Computed values

formula & space group & functional & ρ × λ (worst axis) [×10⁻¹⁶ Ω m²] \\
\hline
AuSc$_{4}$Se$_{3}$ & P2/c & r2SCAN meta-GGA & 40.5 \\
Ca$_{2}$Cu$_{3}$AgGa$_{4}$ & P$\bar{4}$m2 & r2SCAN meta-GGA & 13.8 \\
Sc$_{2}$MgZr$_{2}$ & P$\bar{3}$m1 & r2SCAN meta-GGA & 164 \\
Y$_{4}$BiSeS$_{2}$ & P2/m & r2SCAN meta-GGA & 39.9 \\